{"compound": "methylated amorphous SiO2 (a model of SiOCH), with 2.8 Si-CH3 and 1.4 OH per nm²", "system": "reaction O-H* + Ru(tmm)(CO)3 → O-Ru(CO)3(tmm·H)* (Ru(tmm)(CO)3 = tricarbonyl(trimethylenemethane)ruthenium) at a full inhibitor layer of (3-aminopropyl)triethoxysilane (bound by APTES + H* → SiC7H18NO2* + C2H6O; 0.7 per nm²), 1.45 nm² cell, gas at 10 Pa", "method": "transition-state theory on rev-vdW-DF2//r2SCAN+rVV10", "remark": "not checked against measurements; one patch of a glass that a learned potential made; the product can fall back, so it assumes a further step that takes 1 s; the slab may have a lower form; with estimated vibrations", "log10(net TOF / s⁻¹) at 150 °C, without competing reactions": -15.8, "log10(net TOF / s⁻¹) at 250 °C, without competing reactions": -15.4, "log10(net TOF / s⁻¹) at 350 °C, without competing reactions": -15.2}
{"compound": "bare Pt(111)", "system": "reaction C5H7O2* + H2O → Hacac + OH* at a full inhibitor layer of acetylacetone (enol) (bound by Hacac → C5H7O2* + ½ H2; 2.4 per nm²), 1.67 nm² cell, gas at 10 Pa", "method": "transition-state theory on r2SCAN+rVV10", "remark": "this method missed its lab check on layers' densities and losses; a higher saddle may lie on the way; other bonds change too", "log10 of the reverse rate constant in s⁻¹ at 250 °C": 5.2}
{"compound": "amorphous Si3N4 with 4.3 NH2 and 4.3 NH per nm²", "system": "reaction NH2* + APTES → C9H22NO3Si* + NH3 (APTES = (3-aminopropyl)triethoxysilane), 1.16 nm² cell, gas at 10 Pa", "method": "transition-state theory on optB88-vdW//r2SCAN+rVV10", "remark": "r2SCAN+rVV10 missed its lab check on sticking probabilities; a higher saddle may lie on the way; crowded by its periodic images; its edge-sharing tetrahedra may be unusually reactive; one patch of a glass that a learned potential made; the slab has a lower form", "decadic logarithm of the rate coefficient in s⁻¹ for reaction out of the adsorbed state at 250 °C": -2.9}
{"compound": "amorphous HfO₂ with a surface F density of 6.7 nm⁻²", "system": "reaction MoO2Cl2 → MoO2Cl* + Cl* at a full inhibitor layer of (dimethylamino)trimethylsilane (bound by SiMe3(NMe2) + F* → C2H6N* + SiC3H9F; 2.5 per nm²), surface cell area 1.19 nm²", "method": "ωB97M-V//r2SCAN+rVV10", "remark": "not checked against measurements; one patch of a glass that a learned potential made; the slab has a lower form", "reaction energy to the adsorbed products, relative to the separated reactants [eV]": -1.33}
{"compound": "bare Co(0001) surface", "system": "reaction Mo(NtBu)2(NMe2)2 → C12H29MoN4* + H* (by C-H scission; Mo(NtBu)2(NMe2)2 = bis(tert-butylimido)bis(dimethylamido)molybdenum), surface cell area 1.47 nm²", "method": "r2SCAN+rVV10", "d_TS(C–H) of the bond cleaved in the reaction [Å]": 1.57, "lower bound for the imaginary normal-mode frequency of the first-order saddle point [cm-1]": 1017}
{"compound": "bare Cu(111)", "system": "HfCl4 adsorbed on a full inhibitor layer of octylphosphonic acid (bound by OctPO3H2 → PC8H18O3* + ½ H2; 5.4 per nm²), less one molecule per cell,, 1.48 nm² cell", "method": "r2SCAN+rVV10", "remark": "the reference layer relaxed to a lower form", "minimum Hf(molecule)–H(inhibitor) distance [Å]": 2.84, "elevation of the precursor's Hf above the highest non-hydrogen atom of the undisturbed layer [Å]": 2.6, "Q_Bader(adsorbate) [e]": 0.00}
{"compound": "bare Mo(110) surface", "system": "reaction C12H28NSi* → CH2* + C11H26NSi* at a full inhibitor layer of (dimethylamino)dimethyl(octyl)silane (bound by SiMe2(nOct)(NMe2) → SiC12H28N* + ½ H2; 2.6 per nm²), surface cell area 1.54 nm²", "method": "transition-state theory on rev-vdW-DF2//r2SCAN+rVV10", "remark": "r2SCAN+rVV10 missed its lab check on layers' densities and losses; an unconfirmed saddle; with estimated vibrations", "k_B T² d ln k_fwd/dT at 250 °C [eV]": 0.86, "log10(k_f/s⁻¹) at 250 °C": 5.2, "log10 of the gross forward rate per site in s⁻¹ at 250 °C, not corrected for the reverse reaction": 5.2}
{"compound": "H-terminated Si(110), one H per uppermost Si atom, vs. non-crystalline SiO₂ with 4.1 OH per nm²", "system": "initial uptake of Ge2H6 with no inhibitor, at 10 Pa precursor", "method": "transition-state theory on rev-vdW-DF2//r2SCAN+rVV10 (no better than guessing on published processes)", "remark": "this method missed its lab check on sticking probabilities; first steps on ideal surfaces, not a film's selectivity; one patch of a glass that a learned potential made; the slab has a lower form; this approach missed its lab check on selectivity; uptake on H-terminated Si(110) is rough", "lg(uptake rate on H-terminated Si(110) / uptake rate on SiO₂) at 400 °C": -5.9, "lg(uptake rate on H-terminated Si(110) / uptake rate on SiO₂) at 500 °C": -5.0, "lg(uptake rate on H-terminated Si(110) / uptake rate on SiO₂) at 600 °C": -4.3}
{"compound": "bare TiN(100)", "system": "tetrakis(tert-butoxo)hafnium adsorbed, 1.78 nm² cell", "method": "transition-state theory on r2SCAN+rVV10", "remark": "not checked against measurements", "Arrhenius activation energy of molecular desorption at 250 °C [eV]": 3.66, "log10 of the prefactor of molecular desorption in s⁻¹ at 250 °C": 25.3, "log10 k_des (k_des in s⁻¹) for desorption of the intact molecule at 150 °C": -18.3, "log10 k_des (k_des in s⁻¹) for desorption of the intact molecule at 250 °C": -10.0, "log10 k_des (k_des in s⁻¹) for desorption of the intact molecule at 350 °C": -4.3, "log10 k_des (k_des in s⁻¹) for desorption of the intact molecule at 450 °C": -0.3}
{"compound": "amorphous Al2O3 with 7.2 OH per nm²", "system": "reaction O-H* + InCp → O-In* + CpH (InCp = (cyclopentadienyl)indium) at a full inhibitor layer of aniline (bound by aniline + OH* → C6H6N* + H2O; 4.5 per nm²), 1.11 nm² cell", "method": "r2SCAN+rVV10", "remark": "one patch of a glass that a learned potential made; the slab has a lower form", "reacting H-C distance at the transition state [Å]": 1.47, "reacting In-O distance at the transition state [Å]": 3.14, "reacting O-H distance at the transition state [Å]": 1.18, "smallest of 5 reacting In–C interatomic distances at the saddle point [Å]": 2.68, "longest reacting In–C bond distance in the transition-state structure, of 5 [Å]": 2.92}
{"compound": "amorphous MoO₃, OH coverage 4.1 nm⁻² (native MoOx model)", "system": "reaction C6H6N* + H2 → aniline + H* at a full inhibitor layer of aniline (bound by aniline + OH* → C6H6N* + H2O; 2.7 per nm²), surface cell area 1.46 nm²", "method": "r2SCAN+rVV10", "remark": "this method missed its lab check on layers' densities and losses; one patch of a glass that a learned potential made", "reaction energy to the adsorbed products, relative to the separated reactants [eV]": 0.39}
{"compound": "bare W(110)", "system": "reaction MoO2Cl2 → MoO2Cl* + Cl* at a full inhibitor layer of aniline (bound by aniline → C6H6N* + ½ H2; 2.7 per nm²), less one molecule per cell,, 1.48 nm² cell, gas at 10 Pa", "method": "transition-state theory on rev-vdW-DF2//r2SCAN+rVV10", "remark": "not checked against measurements; the product can fall back, so it assumes a further step that takes 1 s; with estimated vibrations", "log10(net TOF / s⁻¹) at 250 °C, without competing reactions": -2.5, "log10(net TOF / s⁻¹) at 400 °C, without competing reactions": -1.9, "log10(net TOF / s⁻¹) at 550 °C, without competing reactions": -1.6}
{"compound": "Si(100)-(2×1), with one H on each dimer atom", "system": "MoOCl4 adsorbed, 1.18 nm² cell, gas at 10 Pa", "method": "transition-state theory on HSE06-D3(BJ)//r2SCAN+rVV10", "remark": "not checked against measurements; an electron probably moves on adsorption; its electronic state is in doubt", "log10(θ) at adsorption-desorption equilibrium for the intact molecule, 250 °C, reactions ignored": -5.1}
{"compound": "Ru(0001) with 1 ML of H in fcc hollow sites", "system": "reaction Ru(dmbd)(CO)3 → Ru(CO)3* + dmbd* (Ru(dmbd)(CO)3 = tricarbonyl(2,3-dimethylbutadiene)ruthenium), surface cell area 1.01 nm²", "method": "RPBE//r2SCAN+rVV10", "remark": "not checked against measurements", "reaction energy to the adsorbed products, relative to the separated reactants [eV]": 1.08}
{"compound": "GaN(0001) slab in which three of every four top gallium atoms carry OH and the fourth carries H₂O", "system": "reaction MoF6 → MoF5* + F*, surface cell area 1.05 nm²", "method": "HSE06-D3(BJ)//r2SCAN+rVV10", "remark": "r2SCAN+rVV10 missed its lab check on barriers; includes a surface proton's move; other bonds change too; the polar slab has an unscreened field; the saddle may be that of another motion; the slab has a lower form", "activation barrier relative to the adsorbed state [eV]": 1.33}
{"compound": "Cu2O(100) with 5.6 bridging OH per nm² (a model of copper's native oxide), carrying the product of Ru(cymene)(chd) → C16H21Ru* + H* (by C-H scission, and then H2O leaves to the gas, taking the surface's OH with it)", "system": "reaction Ru(cymene)(C6H7)* + H2 → RuH(C6H7)(cymene·H)*, surface cell area 1.43 nm²", "method": "optB88-vdW//r2SCAN+rVV10", "remark": "not checked against measurements; a lower path may exist; the precursor's own reaction is doubtful", "activation barrier relative to the adsorbed state [eV]": 1.46, "ΔE‡ relative to the separated reactants [eV]": 1.33}